{"formula": "Ag2ZnAsSeS3", "sg": "Cc", "xc": "WC", "remark": "doubtful: it includes the strain energy of another functional's geometry", "configurational energy (P1 ordering taken as zero) [meV/atom]": 6.216}
{"formula": "NaGaCl3Br", "sg": "Cm", "case": "Cm-type order, 50% pairs of dissimilar atoms", "xc": "r2SCAN", "remark": "doubtful: a label or description may not fit the structure that was computed", "configurational energy (P1 ordering taken as zero) [meV/atom]": 0.065}
{"formula": "MgGaAlS3Se", "sg": "Cm", "xc": "SCAN", "remark": "doubtful: it includes the strain energy of another functional's geometry", "configurational energy (P1 ordering taken as zero) [meV/atom]": 17.23}
{"formula": "Se3S", "sg": "C2", "case": "C2-type order, 0% pairs of dissimilar atoms", "xc": "LDA", "remark": "doubtful: it includes the strain energy of another functional's geometry", "configurational energy (P1 ordering taken as zero) [meV/atom]": -10.74}